{"formula": "orthorhombic RhAsSe", "sg": "#29", "xc": "DFT-r2SCAN", "hydrostatic pressure coefficient of the energy gap [meV/GPa]": 21.1, "calculated slope of Eg versus the natural logarithm of volume [eV]": -2.98, "calculated dE_g^dir/d ln V [eV]": -2.57, "hydrostatic bulk modulus [GPa]": 142}
{"formula": "trigonal ScBiS₂", "sg": "#156", "xc": "DFT-HSE06", "calculated band-gap energy [eV]": 0.0}
{"formula": "LaRhPdIn", "sg": "P-6m2", "xc": "DFT-r2SCAN", "calculated band-gap energy [eV]": 0.0}
{"formula": "trigonal MoCrAcO₆", "sg": "#149", "xc": "r2SCAN+U", "electron effective mass in the ab plane [mₑ]": 3.4, "electron mass parallel to the c-axis [mₑ]": 1.7}
{"formula": "Ta3V2Mo3", "sg": "Immm", "xc": "DFT-r2SCAN", "N(EF) with SOC [per eV per atom]": 0.80}
{"formula": "trigonal Ca₂SrSb₂", "sg": "#164", "xc": "r2SCAN + SOC", "band gap Eg including spin-orbit coupling (r2SCAN) [eV]": 1.46}
{"formula": "trigonal TlRb₃Te₂O₈", "sg": "#164", "xc": "DFT-HSE06", "calculated band-gap energy [eV]": 3.5}
{"formula": "Pb2Eu2O7", "sg": "Fd-3m", "xc": "DFT-r2SCAN", "calculated direct gap Eg^dir [eV]": 0.39, "calculated Eg (with SOC) [eV]": 0.35}
{"formula": "cubic TaFeSr₂O₆", "sg": "#225", "xc": "r2SCAN+U", "average Sr Bader charge [e]": 1.64, "average Fe Bader charge [e]": 1.97, "average Ta Bader charge [e]": 2.97, "average O Bader charge [e]": -1.37}
{"formula": "orthorhombic Al₃V₁₂Sb", "sg": "#47", "xc": "DFT-r2SCAN", "per-atom electron population of the occupied Sb(5p) states": 3.7, "mean energy of the filled antimony 5p states measured from the Fermi level [eV]": -4.39}
{"formula": "orthorhombic NbOF₃", "sg": "#63", "xc": "r2SCAN+rVV10", "mean Bader basin volume V_Bader of Nb [Å³]": 8.8, "mean Bader basin volume V_Bader of O [Å³]": 14.1, "mean Bader basin volume V_Bader of F [Å³]": 13.7}
{"formula": "orthorhombic ZrHf₃", "sg": "#44", "xc": "DFT-r2SCAN", "CIELAB lightness L*": 82, "CIELAB red-green coordinate a*": -4, "yellowness (b*)": 2, "CIE 1976 a,b chroma": 4}
{"formula": "hexagonal Zr₅BBi₃", "sg": "#193", "xc": "DFT-r2SCAN", "bulk modulus K [GPa]": 108}
{"formula": "tetragonal Rh₃CoSc₄", "sg": "#123", "xc": "DFT-r2SCAN", "total magnetic moment per atom [μ_B/atom]": 0.0}
{"formula": "monoclinic Pt₃FeV", "sg": "#15", "xc": "DFT-r2SCAN", "shortest V–Pt bond length [Å]": 2.66, "shortest Fe–Pt bond length [Å]": 2.67, "closest Pt–Pt contact distance [Å]": 2.69}
{"formula": "TlBa2FeO5", "sg": "Cmc21", "xc": "r2SCAN+U", "enthalpy of formation [eV per atom]": -2.1}